PET-MAD-S 1.6 (machine-learned potential) run on orthorhombic Sc3InN4 (Cmmm), Mg incorporated on the In sublattice (Mg_In), 1 out of 4 finished: substitution energy = -1.8 eV
DFT-PBEsol run on cubic perovskite CsHgCl3 (remark: doubtful) finished: polycrystalline shear modulus in the Voigt-Reuss-Hill approximation = 11.74 GPa, Young's modulus (Voigt–Reuss–Hill average) = 31.62 GPa, elastic stiffness constant C11 = 54.92 GPa, elastic stiffness constant C12 = 24.19 GPa, elastic stiffness constant C44 = 9.79 GPa, VRH Poisson's ratio = 0.347
DFT-PBE run on hexagonal WMoS4 (P-6m2), neutral S monovacancy (V_S) (next to 3 Mo), biaxially strained by -3% in the (0001) plane, supercell of 24 atoms, pure-element chemical potentials (remark: doubtful: it includes the strain energy of another functional's geometry) finished: formation energy = 2.2 eV
DFT-PBEsol run on orthorhombic Ru2CoNi3Al6 (010) surface (Cmmm), thickness t = 18.7 Å finished: DOS near E_F (about ±0.2 eV) = 0.425 states/eV per atom
DFT-PBEsol run on orthorhombic TiNiGe2 (100) surface (Pmn21), thickness t = 5.8 Å finished: workfunction = 4.5 eV
DFT-PBEsol run on rhombohedral BFO, Zr incorporated on the Bi sublattice (Zr_Bi), 1 out of 6 (remark: doubtful) finished: net magnetic moment of the simulation cell (spin only) = 0.115 Bohr magnetons, largest atomic spin magnetic moment = 3.603 Bohr magnetons
DFT-PBEsol run on hexagonal In3Sr (0001) surface (P63/mmc), thickness t = 10.0 Å finished: workfunction = 3.2 eV
PBE0@PBE run on monoclinic Rb2K3Cl5 (C2/m) finished: computed smallest direct gap = 7.415 eV
vdW-DF-C09 run on tetragonal WRuN (100) surface (P4/nmm), thickness t = 5.7 Å (remark: doubtful: it includes the strain energy of another functional's geometry) finished: E_surf = 3.1 J/m^2
DFT-HSE06 run on MgGeAs2 (I-42d) finished: computed energy band gap = 1.5 eV
DFT-PBE run on tetragonal FeNiB2 (100) surface (I-4m2), thickness t = 4.4 Å finished: nearest-neighbor distance averaged over all atoms = 1.920 Å, geometric slab thickness excluding atomic radii = 3.017 Å, shortest interatomic contact = 1.721 Å
DFT-r2SCAN run on Sn2ZnO3 (C2/m) finished: cell parameter a = 9.503 Å, cell length b = 5.385 Å, lattice parameter c = 8.215 Å, ρ_calc = 5.983 g/cc, nearest-neighbor distance averaged over all atoms = 2.107 Å, β angle of the conventional unit cell = 112.1 degrees